First-principles data

transition-state theory on r2SCAN+rVV10 run on bare Ge(001)-2×1 surface, reaction BH3(g) → BH2* + H* (dissociative adsorption; BH2 goes to the Ge atom and H to the Ga atom) at the two atoms of one dimer (bare Ge and bare Ga), surface cell area 2.56 nm² (remark: this method missed its lab check on barriers) finished: log10 of the rate constant in s⁻¹ from the adsorbed state at 300 °C = 7.7, log10 of the rate constant in s⁻¹ from the adsorbed state at 400 °C = 8.5, log10 of the rate constant in s⁻¹ from the adsorbed state at 500 °C = 9.1
r2SCAN+rVV10//rev-vdW-DF2 run on adsorbed cyclo[C(CH₂CH₃)(SiI₃)CHCHCHCH] on the Si-terminated IrSi(011) surface (axes b < a < c) (remark: the same calculation in rev-vdW-DF2 missed its lab check) finished: adsorption energy (negative values indicate binding) = -2.27 eV, reaction energy of formation from gaseous CH₄, SiH₄, HI and H₂ = 3.60 eV
r2SCAN with semicore states run on a-In–Ga–Zn–O with cation ratio In:Ga:Zn = 3:1:1, O atom (bonded to 3 In and 1 Ga at 2.01 to 2.27 Å), undefected host, quenched structure no. 3 (remark: such values missed their lab check; a learned potential made the glass) finished: NQCC C_Q for ¹⁷O = 2.81 MHz
r2SCAN-D4//ωB97X-D3(BJ) run on gas-phase dissociation Bi(OMe) → Bi + OCH3 (remark: not checked against measurements) finished: bond dissociation energy (BDE) at 0 K = 2.09 eV
r2SCAN+rVV10 run on polar orthorhombic (Pca21) Hf0.5Zr0.5O2 with Ga on 6.25% of the cation sites and compensating vacancies on 1.56% of the O sites, clamped to the polar phase's (001) plane at +3% biaxial strain, in its own lowest orientation, one quasi-random Hf15Zr15Ga2O63 cell (remark: not checked against measurements) finished: ΔE relative to the m-phase film = 70.0 meV per formula unit
PBEsol (partly with r2SCAN force constants) + T-matrix and Boltzmann transport run on cubic BAs, Al(B), neutral defects at 1e20 cm⁻³ (remark: the same calculation in r2SCAN missed its lab check) finished: average phonon-defect scattering rate at 1.5 THz due to force-constant changes only = 0.19 ns⁻¹, average phonon-defect scattering rate at 2 THz due to force-constant changes only = 0.68 ns⁻¹, average phonon-defect scattering rate at 3 THz due to force-constant changes only = 6.1 ns⁻¹, average phonon-defect scattering rate at 4 THz due to force-constant changes only = 90 ns⁻¹, average phonon-defect scattering rate at 6 THz due to force-constant changes only = 48 ns⁻¹, average phonon-defect scattering rate at 8 THz due to force-constant changes only = 26 ns⁻¹
HSE06 on r2SCAN geometries run on a-In–Ga–Zn–O with cation ratio In:Ga:Zn = 4:1:1, In atom (bonded to 6 O; 2.93 Å from the defect) at interstitial H (charge +1; as a hydroxyl; nearest metals Zn at 2.3 Å, In at 2.6 Å, Ga at 2.7 Å, In at 2.7 Å and In at 2.9 Å) (remark: such values missed their lab check, which had only other elements; a learned potential made the glass; includes a lasting rearrangement of the glass) finished: C_Q(¹¹⁵In) = -244 MHz
ωB97M-V//ωB97X-D3(BJ) run on gas-phase dissociation TaF5(SMe2)⁻ → TaF4(SMe2) + F⁻ (remark: not checked against measurements) finished: 0 K dissociation energy = 3.59 eV